First-principles data

Compound; Symmetry; Method; K0 [GPa]
BaMg2Cl6 (barium magnesium chloride); #162; r2SCAN; 33